WTi2SiC4 [P3m1] / r²SCAN+rVV10+SOC / density of electronic states g(E) within roughly 0.2 eV on either side of the Fermi level 0.279 states/eV per atom